First-principles data

Hf<sub>8</sub>Al intermetallic [No. 139]; r2SCAN; absorption cross section per particle volume (C<sub>abs</sub>/V) for a small sphere immersed in water, 400 to 700 nm 18 μm²/μm³; absorption cross section per particle volume (C<sub>abs</sub>/V) for a small sphere immersed in water, 700 to 1350 nm 4.4 μm²/μm³
MgPt5Sb [P4/mmm]; r2SCAN; unscreened intraband plasma energy 4.51 eV; energy of the lowest-lying plasmon 20.42 eV; localized surface plasmon resonance quality factor −ε<sub>1</sub>/ε<sub>2</sub> at 633 nm 0.19; absorptance averaged over the solar spectrum in the opaque limit 35 %; VLT (10 nm film) 13 %; width of the energy range where the principal components of Re ε differ in sign 0.00 eV
Fe<sub>2</sub>Ni<sub>3</sub>Pt<sub>2</sub> intermetallic [No. 12]; r2SCAN; C<sub>44</sub> 122 GPa; C<sub>55</sub> 71.2 GPa; C<sub>66</sub> 89.6 GPa; C<sub>15</sub> -17.2 GPa; C<sub>25</sub> -11.7 GPa; C<sub>35</sub> 19.0 GPa
HfTl<sub>2</sub>I<sub>2</sub>Cl<sub>4</sub> [No. 12]; r²SCAN+rVV10 shifted to the HSE06 gap; refractive index n at 18° from [100] (λ = 589 nm) 2.21; refractive index n along [010] at λ = 589 nm 2.24; refractive index at 589 nm at 15° to the c axis 2.27
Cu3Fe4NdO12 [#204]; r²SCAN+U shifted to the HSE06 gap (remark: 4f levels left out); long-wavelength refractive index 2.79; electronic dielectric constant 7.80; index of refraction at 589 nm 3.83; lowest photon energy with direct absorption coefficient α<sub>dir</sub> ≥ 1 μm⁻¹ 2.11 eV; calculated absorption onset relative to the band gap 0.00 eV; lowest photon energy with direct absorption coefficient α<sub>dir</sub> ≥ 10 μm⁻¹ 2.24 eV
Hf<sub>2</sub>Co<sub>2</sub>Cu intermetallic [No. 71]; r2SCAN; Co spin moment magnitude (with SOC) 0.81 μB
bismuth telluride Bi<sub>3</sub>Te [No. 25]; r²SCAN+rVV10; width of the energy range where the principal components of Re ε differ in sign 0.00 eV; mean imaginary part of the interband dielectric function from 800 to 2500 nm 73
C<sub>14</sub>H<sub>15</sub>Cl<sub>2</sub>N<sub>3</sub>Zn [No. 2]; r²SCAN + spin-orbit coupling; spin splitting of the valence band 0.00 meV; valence-band spin-splitting coefficient α 0.00 eV Å; conduction-band spin splitting 0.00 meV; conduction-band spin-splitting coefficient α 0.00 eV Å